rearranged amorphous Al$_{2}$O$_{3}$ with F, one impact of a neutral 15 eV Ar atom, normal incidence, aim point 0.1 Å from the highest-lying Al, line–atom distances 0.84 Å (F, 1.3 Å above top) and 0.10 Å (Al, at top), 0 K slab, depth = distance below the highest host atom, negative when above by r²SCAN molecular dynamics (remark: one trajectory, not a mean; a learned potential made the glass) => potential energy change at 1.3 fs -0.02 eV, potential energy change at 8.9 fs 0.11 eV, potential energy change at 16.7 fs 1.42 eV, potential energy change at 23.5 fs 4.20 eV, potential energy change at 25.5 fs 4.26 eV, potential energy change at 37.2 fs 1.90 eV
cleavage of adsorbed SiH$_{2}$I$_{2}$ to adsorbed SiH$_{2}$I plus adsorbed I on Ni-terminated δ-Ni$_{2}$Si(100) (b < a < c) precovered to 22.9 Ni per nm², A = 1.05 nm² by rev-vdW-DF2 (remark: this method missed its lab check on clean surfaces' barriers; an adsorbed state may be short-lived; the saddle is mainly another motion than the bond's breaking; further bonds break past the saddle) => reverse barrier height, E$_{b}$,rev, from products at infinite separation on the surface 2.58 eV
oxidation by H$_{2}$O$_{2}$(aq) combined with F⁻ of the germanium-silicon bond in the GeH(OH)$_{2}$-SiH$_{3}$ cluster used to model SiGe, stepwise oxidation by 1 molar preassociated etchant with 3 added explicit waters by ωB97M-V/SMD//B3LYP-D4 (remark: this method missed its lab check; no saddle was found, so a constrained structure stands in for it) => Gibbs energy at 25 °C of the second transition state, where the germanium–silicon bond breaks, referenced to infinitely separated reactants 24.0 kJ mol⁻¹, Gibbs free energy of TS3 (Si–O bond formation with H transfer) relative to the separated reactants at 25 °C 19.1 kJ mol⁻¹, Gibbs free energy of TS4 (Si–F cleavage and H transfer) relative to the separated reactants at 25 °C 35.6 kJ mol⁻¹
vanadium aluminum carbide (V$_{2}$AlC) (#194), Ni substitutional on Al (Ni$_{Al}$) by r2SCAN (remark: not checked against measurements) => solution energy of Ni relative to bulk Ni and bulk Al 0.90 eV